Calculated properties

Q: What does rev-vdW-DF2 give for the CH3I/Pt(111) adsorption system?
A: The minimum bond length from adsorbed-species iodine to surface platinum is 2.63 angstrom, the length of the C–H bond in the adsorbed state is 1.09 angstrom and the length of the C–I bond in the adsorbed state is 2.17 angstrom.